Task: estimate the DFT-LDA result for the HfS₂ (001) surface (Fd3̄m) (t_film = 7.7 Å).
Answer: CBM depth below vacuum 5.30 eV

Task: estimate the GAM result for the Ag₂Ga₂SSe₃ (100) surface (C2) (t_film = 16.3 Å).
Answer: CBM depth below vacuum 4.72 eV

Task: estimate the HISS result for a two-dimensional crystal of PH₄Br (P4/nmm) (layer count 2).
Answer: CBM depth below vacuum 3.04 eV

Task: estimate the DFT (PBEsol) result for the Pb₂O₃ (001) surface (P2₁/c) (t_film = 14.4 Å).
Answer: CBM depth below vacuum 4.52 eV